Simulation summary

Within r²SCAN+rVV10, the reaction Ru(tmm)(CO)3 → Ru(tmm)(CO)2* + CO* (Ru(tmm)(CO)3 = tricarbonyl(trimethylenemethane)ruthenium) at a full inhibitor layer of diethyl sulfide (bound by Et2S → C2H5S* + C2H5*; 2.2 per nm²), less one molecule per cell, on clean (100) surface of TiN (1.78 nm² cell) (remark: not checked against measurements; from a constrained structure, not a true saddle) is found to have an E_TS relative to the separated reactants of -0.70 eV, an energy barrier with respect to the adsorbed state of 0.43 eV and a shift of the transition-state energy by the inhibitor, inhibited less uninhibited surface, each at its best site of 0.07 eV.
The reaction Ru(tmm)(CO)3 → Ru(tmm)(CO)2* + CO* (Ru(tmm)(CO)3 = tricarbonyl(trimethylenemethane)ruthenium) at a full inhibitor layer of 1-hexene (bound by BuCHCH2 → C6H11* + ½ H2; 4.4 per nm²) on bare Ru(0001) surface (1.57 nm² cell, gas at 10 Pa) was studied in transition-state theory on rev-vdW-DF2//r²SCAN+rVV10 (remark: not checked against measurements; an unconfirmed saddle; the inhibitors move aside, over an unknown barrier; the product can fall back, so it assumes a further step that takes 1 s; the top may be a constrained point on the way into the layer; with estimated vibrations), where its log10(net TOF / s⁻¹) at 150 °C, without competing reactions equals -15.8, its log10(net TOF / s⁻¹) at 250 °C, without competing reactions equals -15.5 and its log10(net TOF / s⁻¹) at 350 °C, without competing reactions equals -15.3.
The reaction [C2H3O2]* + HfCpCl3 → Cl* + [C2H3O2]Hf(C5H5)Cl2* (HfCpCl3 = trichloro(cyclopentadienyl)hafnium) at a full inhibitor layer of acetic acid (bound by AcOH + OH* → C2H3O2* + H2O; 6.7 per nm²), less one molecule per cell, on OH-terminated amorphous HfO2 (6.7 OH nm⁻²) (1.19 nm² cell, gas at 10 Pa) was studied in transition-state theory on r²SCAN+rVV10 (remark: not checked against measurements; an unconfirmed saddle; one patch of a glass that a learned potential made; other bonds change too; the product can fall back, so it assumes a further step that takes 1 s; with estimated vibrations), where its log10(net TOF / s⁻¹) at 150 °C, without competing reactions equals -10.8, its log10(net TOF / s⁻¹) at 250 °C, without competing reactions equals -11.5 and its log10(net TOF / s⁻¹) at 350 °C, without competing reactions equals -12.1.
Within optB88-vdW//r²SCAN+rVV10, the reaction Si2Cl6 → Si2Cl5* + Cl* at a full inhibitor layer of aniline (bound by aniline → C6H6N* + ½ H2; 2.7 per nm²) on bare W(110) (1.48 nm² cell) (remark: not checked against measurements; the inhibitors move aside, over an unknown barrier) is found to have a reaction energy from the separated reactants to the adsorbed products of -0.82 eV.
Within transition-state theory on rev-vdW-DF2//r²SCAN+rVV10, the reaction Ru(EtCp)* + H2 → RuH(EtCp)* + H* (with that H on an atom that held the fragment) on methylated amorphous SiO2 (a model of SiOCH), with 2.8 Si-CH3 and 1.4 OH per nm², carrying the product of O-H* + Ru(EtCp)(NC4H4) → O-Ru(EtCp)* + pyrrole (1.45 nm² cell, gas at 10 Pa) (remark: not checked against measurements; one patch of a glass that a learned potential made; the product can fall back, so it assumes a further step that takes 1 s; the reference surface relaxed to a lower form; the slab may have a lower form) is found to have a log10(net TOF / s⁻¹) at 150 °C, without competing reactions of -17.6, a log10(net TOF / s⁻¹) at 250 °C, without competing reactions of -16.2, a log10(net TOF / s⁻¹) at 350 °C, without competing reactions of -15.3 and a log10(net TOF / s⁻¹) at 450 °C, without competing reactions of -14.6.